Relaxed structures from a DFT study of the reaction SiH3* → SiH2* + H* (further dissociation; following SiH4 → SiH3* + H*; the grafted Si is bonded to three Cu of the surface) on bare Cu(111)

They can include metastable forms and reference structures, such as a clean host or a free molecule. Learned potentials proposed many of the starting structures, and made any amorphous part.

A slab (Cu64H4Si), relaxed in r2SCAN+rVV10 with the first 32 atoms held:
69
Lattice="10.07 0 0 -5.035 8.7209 0 0 0 22.5" pbc="T T F"
Cu 0 1.454 6
Cu 2.518 1.454 6
Cu 5.035 1.454 6
Cu 7.553 1.454 6
Cu -1.259 3.634 6
Cu 1.259 3.634 6
Cu 3.776 3.634 6
Cu 6.294 3.634 6
Cu -2.517 5.814 6
Cu 0 5.814 6
Cu 2.517 5.814 6
Cu 5.035 5.814 6
Cu -3.776 7.994 6
Cu -1.259 7.994 6
Cu 1.259 7.994 6
Cu 3.776 7.994 6
Cu 1.259 0.727 8.056
Cu 3.776 0.727 8.056
Cu 6.294 0.727 8.056
Cu 8.811 0.727 8.056
Cu 0 2.907 8.056
Cu 2.517 2.907 8.056
Cu 5.035 2.907 8.056
Cu 7.552 2.907 8.056
Cu -1.259 5.087 8.056
Cu 1.259 5.087 8.056
Cu 3.776 5.087 8.056
Cu 6.294 5.087 8.056
Cu -2.518 7.267 8.056
Cu 0 7.267 8.056
Cu 2.518 7.267 8.056
Cu 5.035 7.267 8.056
Cu 5.032 0.004 10.086
Cu 7.548 0.022 10.115
Cu 1.251 2.188 10.097
Cu 3.769 2.183 10.09
Cu 6.285 2.189 10.089
Cu 8.802 2.18 10.074
Cu -0.022 4.355 10.117
Cu 2.517 4.371 10.095
Cu 5.042 4.355 10.108
Cu 7.54 4.374 10.11
Cu -1.277 6.536 10.119
Cu 1.252 6.547 10.085
Cu 3.772 6.538 10.084
Cu -3.773 6.551 10.134
Cu -2.541 8.717 10.124
Cu 5.032 8.713 10.114
Cu -0.006 1.478 12.105
Cu 2.513 1.486 12.128
Cu 5.011 1.455 12.119
Cu 1.255 3.644 12.132
Cu 3.758 3.633 12.127
Cu 0.018 5.815 12.124
Cu 2.498 5.818 12.128
Cu 4.986 5.797 12.132
Cu -1.235 8.02 12.11
Cu 1.25 8 12.129
Cu 3.74 7.998 12.127
Cu 7.54 1.457 12.178
Cu -1.252 3.617 12.165
Cu 6.272 3.621 12.19
Cu -2.472 5.805 12.206
Cu -3.801 8.067 12.225
H 7.551 2.905 13.105
H -2.448 5.949 14
Si 6.134 6.451 13.981
H -3.665 8.002 14.004
H 5.645 6.167 15.352

A slab (Cu64H4Si), relaxed in r2SCAN+rVV10 with the first 32 atoms held:
69
Lattice="10.07 0 0 -5.035 8.7209 0 0 0 22.5" pbc="T T F"
Cu 0 1.454 6
Cu 2.518 1.454 6
Cu 5.035 1.454 6
Cu 7.553 1.454 6
Cu -1.259 3.634 6
Cu 1.259 3.634 6
Cu 3.776 3.634 6
Cu 6.294 3.634 6
Cu -2.517 5.814 6
Cu 0 5.814 6
Cu 2.517 5.814 6
Cu 5.035 5.814 6
Cu -3.776 7.994 6
Cu -1.259 7.994 6
Cu 1.259 7.994 6
Cu 3.776 7.994 6
Cu 1.259 0.727 8.056
Cu 3.776 0.727 8.056
Cu 6.294 0.727 8.056
Cu 8.811 0.727 8.056
Cu 0 2.907 8.056
Cu 2.517 2.907 8.056
Cu 5.035 2.907 8.056
Cu 7.552 2.907 8.056
Cu -1.259 5.087 8.056
Cu 1.259 5.087 8.056
Cu 3.776 5.087 8.056
Cu 6.294 5.087 8.056
Cu -2.518 7.267 8.056
Cu 0 7.267 8.056
Cu 2.518 7.267 8.056
Cu 5.035 7.267 8.056
Cu 2.512 0.002 10.088
Cu 5.026 0.012 10.096
Cu 7.544 0.013 10.115
Cu 1.255 2.182 10.087
Cu 3.781 2.194 10.131
Cu 6.285 2.189 10.077
Cu 8.795 2.183 10.11
Cu 5.028 4.349 10.118
Cu -0.009 4.368 10.089
Cu 2.525 4.374 10.14
Cu 7.532 4.362 10.112
Cu -1.266 6.547 10.083
Cu 1.265 6.539 10.115
Cu 3.762 6.539 10.1
Cu 6.282 6.542 10.093
Cu 5.03 8.716 10.096
Cu 2.5 1.436 12.118
Cu -0.009 1.456 12.129
Cu 1.217 3.62 12.103
Cu -1.251 3.65 12.133
Cu -2.514 5.824 12.127
Cu -0.031 5.824 12.122
Cu 5.07 5.838 12.131
Cu -3.777 8.005 12.128
Cu -1.271 8 12.124
Cu 1.235 8.005 12.121
Cu 3.78 8.025 12.124
Cu 5.051 1.436 12.17
Cu 7.549 1.464 12.187
Cu 3.759 3.582 12.216
Cu 6.313 3.63 12.191
Cu 2.463 5.872 12.22
H 6.297 2.174 13.129
H 3.61 3.634 13.999
Si 3.92 5.177 13.98
H 2.441 5.721 13.998
H 4.407 5.453 15.354

A slab (Cu64H4Si), relaxed in r2SCAN+rVV10 with the first 32 atoms held:
69
Lattice="10.07 0 0 -5.035 8.7209 0 0 0 22.5" pbc="T T F"
Cu 0 1.454 6
Cu 2.518 1.454 6
Cu 5.035 1.454 6
Cu 7.552 1.454 6
Cu -1.259 3.634 6
Cu 1.259 3.634 6
Cu 3.776 3.634 6
Cu 6.294 3.634 6
Cu -2.518 5.814 6
Cu 0 5.814 6
Cu 2.518 5.814 6
Cu 5.035 5.814 6
Cu -3.776 7.994 6
Cu -1.259 7.994 6
Cu 1.259 7.994 6
Cu 3.776 7.994 6
Cu 1.259 0.727 8.056
Cu 3.776 0.727 8.056
Cu 6.294 0.727 8.056
Cu 8.811 0.727 8.056
Cu 0 2.907 8.056
Cu 2.518 2.907 8.056
Cu 5.035 2.907 8.056
Cu 7.552 2.907 8.056
Cu -1.259 5.087 8.056
Cu 1.259 5.087 8.056
Cu 3.776 5.087 8.056
Cu 6.294 5.087 8.056
Cu -2.518 7.267 8.056
Cu 0 7.267 8.056
Cu 2.518 7.267 8.056
Cu 5.035 7.267 8.056
Cu 2.512 0.006 10.097
Cu 5.031 0.004 10.096
Cu 7.543 0.003 10.091
Cu 10.06 0.007 10.097
Cu 1.252 2.188 10.094
Cu 3.787 2.173 10.119
Cu 6.285 2.203 10.119
Cu 8.786 2.174 10.116
Cu -0.005 4.366 10.091
Cu 2.507 4.366 10.09
Cu 5.026 4.363 10.093
Cu 7.548 4.363 10.092
Cu -1.282 6.534 10.118
Cu 3.785 6.534 10.119
Cu 6.287 6.546 10.095
Cu 1.252 6.567 10.112
Cu -0.005 1.46 12.127
Cu 2.503 1.46 12.129
Cu -1.249 3.636 12.116
Cu 1.249 3.641 12.132
Cu 3.747 3.637 12.116
Cu -0.01 5.819 12.122
Cu 2.51 5.818 12.121
Cu -3.785 8.018 12.125
Cu -1.279 7.994 12.119
Cu 3.779 7.994 12.118
Cu 5.029 1.459 12.194
Cu 7.537 1.454 12.185
Cu 6.286 3.654 12.176
Cu -2.528 5.819 12.188
Cu 5.028 5.82 12.188
Cu 1.253 8.008 12.19
H 6.284 5.097 13.127
Si 6.295 0.748 14.204
H 5.076 1.434 14.739
H 7.469 1.442 14.815
H 1.243 8.087 14.777

A slab (Cu64H4Si), relaxed in r2SCAN+rVV10 with the first 32 atoms held:
69
Lattice="10.07 0 0 -5.035 8.7209 0 0 0 22.5" pbc="T T F"
Cu 0 1.454 6
Cu 2.518 1.454 6
Cu 5.035 1.454 6
Cu 7.553 1.454 6
Cu -1.259 3.634 6
Cu 1.259 3.634 6
Cu 3.776 3.634 6
Cu 6.294 3.634 6
Cu -2.517 5.814 6
Cu 0 5.814 6
Cu 2.517 5.814 6
Cu 5.035 5.814 6
Cu -3.776 7.994 6
Cu -1.259 7.994 6
Cu 1.259 7.994 6
Cu 3.776 7.994 6
Cu 1.259 0.727 8.056
Cu 3.776 0.727 8.056
Cu 6.294 0.727 8.056
Cu 8.811 0.727 8.056
Cu 0 2.907 8.056
Cu 2.517 2.907 8.056
Cu 5.035 2.907 8.056
Cu 7.552 2.907 8.056
Cu -1.259 5.087 8.056
Cu 1.259 5.087 8.056
Cu 3.776 5.087 8.056
Cu 6.294 5.087 8.056
Cu -2.518 7.267 8.056
Cu 0 7.267 8.056
Cu 2.518 7.267 8.056
Cu 5.035 7.267 8.056
Cu 5.03 0.003 10.09
Cu 7.543 0.023 10.11
Cu 1.252 2.189 10.098
Cu 3.77 2.183 10.09
Cu 6.284 2.19 10.095
Cu 8.804 2.18 10.08
Cu -0.024 4.356 10.116
Cu 2.515 4.369 10.093
Cu 5.048 4.355 10.117
Cu 7.54 4.367 10.094
Cu -1.277 6.539 10.11
Cu 1.253 6.544 10.088
Cu 3.78 6.534 10.1
Cu -3.784 6.56 10.101
Cu -2.539 8.718 10.128
Cu 5.037 8.715 10.123
Cu -0.002 1.477 12.108
Cu 2.517 1.486 12.127
Cu 5.011 1.452 12.121
Cu 3.766 3.639 12.125
Cu 1.252 3.65 12.13
Cu -0.01 5.818 12.125
Cu 2.505 5.818 12.124
Cu -1.242 8.004 12.121
Cu 1.249 7.996 12.128
Cu 3.741 8 12.113
Cu 7.542 1.456 12.178
Cu -1.264 3.634 12.17
Cu 6.286 3.623 12.21
Cu -2.539 5.817 12.151
Cu 5.035 5.798 12.155
Cu -3.786 8.046 12.249
H 7.558 2.899 13.117
H -3.762 8.104 14.032
Si 6.177 6.537 14.108
H -2.672 6.137 14.867
H 5.022 6.344 15.028

A slab (Cu64H4Si), relaxed in r2SCAN+rVV10 with the first 32 atoms held:
69
Lattice="10.07 0 0 -5.035 8.7209 0 0 0 22.5" pbc="T T F"
Cu 0 1.454 6
Cu 2.518 1.454 6
Cu 5.035 1.454 6
Cu 7.553 1.454 6
Cu -1.259 3.634 6
Cu 1.259 3.634 6
Cu 3.776 3.634 6
Cu 6.294 3.634 6
Cu -2.517 5.814 6
Cu 0 5.814 6
Cu 2.517 5.814 6
Cu 5.035 5.814 6
Cu -3.776 7.994 6
Cu -1.259 7.994 6
Cu 1.259 7.994 6
Cu 3.776 7.994 6
Cu 1.259 0.727 8.056
Cu 3.776 0.727 8.056
Cu 6.294 0.727 8.056
Cu 8.811 0.727 8.056
Cu 0 2.907 8.056
Cu 2.517 2.907 8.056
Cu 5.035 2.907 8.056
Cu 7.552 2.907 8.056
Cu -1.259 5.087 8.056
Cu 1.259 5.087 8.056
Cu 3.776 5.087 8.056
Cu 6.294 5.087 8.056
Cu -2.518 7.267 8.056
Cu 0 7.267 8.056
Cu 2.518 7.267 8.056
Cu 5.035 7.267 8.056
Cu 7.547 0.02 10.115
Cu 1.255 2.19 10.098
Cu 3.772 2.202 10.103
Cu 6.283 2.188 10.093
Cu 8.804 2.177 10.081
Cu -0.024 4.362 10.121
Cu 2.516 4.368 10.085
Cu 5.056 4.366 10.129
Cu 7.547 4.362 10.083
Cu -1.264 6.547 10.084
Cu 1.27 6.534 10.111
Cu 3.778 6.535 10.099
Cu 6.27 6.546 10.13
Cu -5.033 8.718 10.114
Cu -2.529 8.71 10.118
Cu -0.016 8.716 10.101
Cu 5.008 1.444 12.115
Cu -0.009 1.492 12.11
Cu 2.522 1.496 12.116
Cu 1.24 3.639 12.125
Cu -2.458 5.784 12.105
Cu 0.006 5.815 12.138
Cu 1.251 7.994 12.127
Cu 3.745 8.017 12.125
Cu 7.537 1.45 12.182
Cu -1.254 3.622 12.187
Cu 3.768 3.634 12.171
Cu 6.306 3.614 12.2
Cu 2.497 5.813 12.177
Cu -1.256 7.979 12.165
Cu -3.809 8.1 12.205
Cu 5 5.808 12.27
H 7.564 2.875 13.123
H 3.714 5.052 13.129
Si -3.558 6.563 13.874
H -3.642 8.168 13.894
H -3.568 6.307 15.338

A slab (Cu64H4Si), relaxed in r2SCAN+rVV10 with the first 32 atoms held:
69
Lattice="10.07 0 0 -5.035 8.7209 0 0 0 22.5" pbc="T T F"
Cu 0 1.454 6
Cu 2.518 1.454 6
Cu 5.035 1.454 6
Cu 7.553 1.454 6
Cu -1.259 3.634 6
Cu 1.259 3.634 6
Cu 3.776 3.634 6
Cu 6.294 3.634 6
Cu -2.517 5.814 6
Cu 0 5.814 6
Cu 2.517 5.814 6
Cu 5.035 5.814 6
Cu -3.776 7.994 6
Cu -1.259 7.994 6
Cu 1.259 7.994 6
Cu 3.776 7.994 6
Cu 1.259 0.727 8.056
Cu 3.776 0.727 8.056
Cu 6.294 0.727 8.056
Cu 8.811 0.727 8.056
Cu 0 2.907 8.056
Cu 2.517 2.907 8.056
Cu 5.035 2.907 8.056
Cu 7.552 2.907 8.056
Cu -1.259 5.087 8.056
Cu 1.259 5.087 8.056
Cu 3.776 5.087 8.056
Cu 6.294 5.087 8.056
Cu -2.518 7.267 8.056
Cu 0 7.267 8.056
Cu 2.518 7.267 8.056
Cu 5.035 7.267 8.056
Cu 7.552 0.015 10.124
Cu 1.253 2.188 10.095
Cu 3.773 2.188 10.086
Cu 6.284 2.191 10.094
Cu 8.806 2.177 10.077
Cu -0.021 4.359 10.122
Cu 2.523 4.377 10.103
Cu 5.055 4.376 10.15
Cu 7.549 4.358 10.077
Cu -1.26 6.547 10.078
Cu 1.266 6.542 10.101
Cu 3.784 6.533 10.085
Cu 6.274 6.557 10.121
Cu -2.526 8.716 10.118
Cu -0.014 8.718 10.109
Cu 5.026 8.709 10.13
Cu 5.005 1.444 12.121
Cu -0.013 1.489 12.107
Cu 2.524 1.507 12.122
Cu 1.256 3.648 12.128
Cu 3.774 3.623 12.128
Cu -2.461 5.779 12.074
Cu 0.004 5.809 12.133
Cu 1.228 8.004 12.133
Cu 7.534 1.451 12.179
Cu -1.255 3.618 12.177
Cu 6.288 3.629 12.224
Cu 2.497 5.815 12.168
Cu -1.264 7.971 12.182
Cu 3.729 7.991 12.172
Cu -3.784 8.119 12.202
Cu 5.013 5.811 12.288
H 7.567 2.88 13.114
H 3.688 6.533 13.131
Si -3.456 6.568 13.87
H -3.792 8.137 13.9
H -3.368 6.326 15.334

A slab (Cu64H4Si), relaxed in r2SCAN+rVV10 with the first 32 atoms held:
69
Lattice="10.07 0 0 -5.035 8.7209 0 0 0 22.5" pbc="T T F"
Cu 0 1.454 6
Cu 2.518 1.454 6
Cu 5.035 1.454 6
Cu 7.553 1.454 6
Cu -1.259 3.634 6
Cu 1.259 3.634 6
Cu 3.776 3.634 6
Cu 6.294 3.634 6
Cu -2.517 5.814 6
Cu 0 5.814 6
Cu 2.517 5.814 6
Cu 5.035 5.814 6
Cu -3.776 7.994 6
Cu -1.259 7.994 6
Cu 1.259 7.994 6
Cu 3.776 7.994 6
Cu 1.259 0.727 8.056
Cu 3.776 0.727 8.056
Cu 6.294 0.727 8.056
Cu 8.811 0.727 8.056
Cu 0 2.907 8.056
Cu 2.517 2.907 8.056
Cu 5.035 2.907 8.056
Cu 7.552 2.907 8.056
Cu -1.259 5.087 8.056
Cu 1.259 5.087 8.056
Cu 3.776 5.087 8.056
Cu 6.294 5.087 8.056
Cu -2.518 7.267 8.056
Cu 0 7.267 8.056
Cu 2.518 7.267 8.056
Cu 5.035 7.267 8.056
Cu 5.027 0.007 10.102
Cu 7.548 0.029 10.118
Cu -1.243 2.17 10.106
Cu 1.252 2.188 10.089
Cu 3.75 2.176 10.12
Cu 6.286 2.197 10.092
Cu -0.027 4.356 10.118
Cu 2.518 4.368 10.096
Cu 5.048 4.355 10.115
Cu 7.54 4.375 10.1
Cu -1.263 6.543 10.091
Cu 1.256 6.546 10.097
Cu 3.771 6.537 10.089
Cu 6.283 6.557 10.097
Cu -2.527 8.711 10.107
Cu 5.035 8.707 10.111
Cu 5.011 1.461 12.122
Cu 3.758 3.635 12.135
Cu 1.25 3.654 12.119
Cu 0.003 5.821 12.134
Cu 2.494 5.82 12.139
Cu 4.971 5.814 12.148
Cu -2.479 5.867 12.145
Cu -1.234 8.002 12.146
Cu 1.251 8.006 12.131
Cu 3.738 7.992 12.127
Cu 0.006 1.445 12.165
Cu 2.507 1.459 12.187
Cu 7.54 1.465 12.177
Cu -1.261 3.634 12.175
Cu 6.284 3.654 12.217
Cu -3.776 7.987 12.246
H 1.242 0.76 13.125
H 7.558 2.891 13.111
Si 6.257 6.097 14.013
H -4.015 7.266 14.923
H 6.491 4.962 14.955

A slab (Cu64H4Si), relaxed in r2SCAN+rVV10 with the first 32 atoms held:
69
Lattice="10.07 0 0 -5.035 8.7209 0 0 0 22.5" pbc="T T F"
Cu 0 1.454 6
Cu 2.518 1.454 6
Cu 5.035 1.454 6
Cu 7.552 1.454 6
Cu -1.259 3.634 6
Cu 1.259 3.634 6
Cu 3.776 3.634 6
Cu 6.294 3.634 6
Cu -2.518 5.814 6
Cu 0 5.814 6
Cu 2.518 5.814 6
Cu 5.035 5.814 6
Cu -3.776 7.994 6
Cu -1.259 7.994 6
Cu 1.259 7.994 6
Cu 3.776 7.994 6
Cu 1.259 0.727 8.056
Cu 3.776 0.727 8.056
Cu 6.294 0.727 8.056
Cu 8.811 0.727 8.056
Cu 0 2.907 8.056
Cu 2.518 2.907 8.056
Cu 5.035 2.907 8.056
Cu 7.552 2.907 8.056
Cu -1.259 5.087 8.056
Cu 1.259 5.087 8.056
Cu 3.776 5.087 8.056
Cu 6.294 5.087 8.056
Cu -2.518 7.267 8.056
Cu 0 7.267 8.056
Cu 2.518 7.267 8.056
Cu 5.035 7.267 8.056
Cu 5.031 -0.001 10.09
Cu 7.555 0.012 10.134
Cu 1.255 2.188 10.086
Cu 3.77 2.188 10.088
Cu 6.286 2.179 10.09
Cu 8.802 2.179 10.096
Cu -0.017 4.364 10.129
Cu 2.51 4.371 10.087
Cu 5.044 4.368 10.133
Cu 7.543 4.374 10.102
Cu -1.263 6.542 10.122
Cu 1.261 6.546 10.08
Cu 6.281 6.54 10.08
Cu 3.775 6.555 10.126
Cu -2.531 8.72 10.102
Cu 5.026 8.708 10.131
Cu 0.029 1.477 12.106
Cu 2.509 1.461 12.126
Cu 4.992 1.463 12.122
Cu 1.246 3.626 12.129
Cu 3.766 3.625 12.128
Cu 2.508 5.749 12.141
Cu -1.268 8.013 12.136
Cu 1.184 8.034 12.143
Cu 7.524 1.476 12.201
Cu -1.269 3.637 12.181
Cu 6.28 3.621 12.185
Cu -2.53 5.833 12.174
Cu -0.015 5.815 12.153
Cu 5.029 5.811 12.206
Cu -3.753 7.994 12.175
Cu 3.81 8.063 12.214
H 7.537 2.929 13.127
H -3.756 6.536 13.123
Si 2.423 7.22 13.858
H 3.803 8.038 13.92
H 2.168 7.089 15.316
